DFT results

| formula | case | method | remark | spin-up minus spin-down electron count in the atom's Voronoi cell [electrons] |
|---|---|---|---|---|
| diamond cubic Si | substitutional Au impurity, charge +1, spin 1, about Cs symmetry, nucleus: Si with 4 Si at 2.35 to 2.36 Å, 5.91 Å from the atom with the most spin, mean of 3 alike | DD-PBE0 on HSE06 geometries | the ground state is unsure | 0.032 |
| 3C-SiC | Si vacancy, 3C polytype, charge -1, spin 3/2, about Td symmetry, nucleus: Si with 4 C at 1.83 to 1.91 Å, 1.83 Å from the atom with the most spin, mean of 12 alike | PBEsol on HSE06 geometries | - | 0.013 |